Calculated properties

crystal	case	functional	shortest H–Si bond length at the defect (90-site supercell, single k-point) [Å]
3C-SiC	V_{C}-H_{i}, 3C polytype, charge +1, Cs but nearly C2v symmetry	HSE06 at r2SCAN's lattice	1.625